{"formula": "PdNi2Si3", "sg": "P4mm", "case": "uniaxial strain ε = -2% along [100]", "xc": "MACE-MPA-0 (machine-learned potential)", "V/N [Å³ per atom]": 12.4}
{"formula": "Zr4TiO10", "sg": "Immm", "xc": "SevenNet-l3i5 (machine-learned potential)", "lowest optical-branch frequency at the BZ center (negative for an imaginary mode) [1/cm]": -210.9}
{"formula": "CaPbTi2O6", "sg": "P4/mmm", "xc": "r²SCAN", "V/N [Å³ per atom]": 11.8}
{"formula": "BiSc3O6", "sg": "R3", "xc": "PBE", "CBM effective mass [m0]": 1.35}
{"formula": "Cd2ZnSSe2", "sg": "Cm", "case": "-1% biaxial strain in the (100) plane", "xc": "SevenNet-0 (machine-learned potential)", "V/N [Å³ per atom]": 26.3}
{"formula": "Au4Ga4S3Se5", "sg": "P3m1", "xc": "PBE+D3(BJ)", "formation energy from the elements [eV/atom]": -0.09}
{"formula": "Zn4SnSiO8", "sg": "I-4", "xc": "PBEsol", "CBM effective mass [m0]": 0.26}
{"formula": "rutile-type ZrO2", "xc": "r²SCAN", "remark": "doubtful: it includes the strain energy of another functional's geometry", "ΔE vs. fluorite phase [meV per atom]": 6.17}